SiH* + * → H* + Si* on Ru(10$\bar{1}$5), with * a surface site
functional: r2SCAN+rVV10//rev-vdW-DF2
remark: the same calculation in rev-vdW-DF2 missed its lab check
reaction barrier measured from the adsorbed reactant: 0.02 eV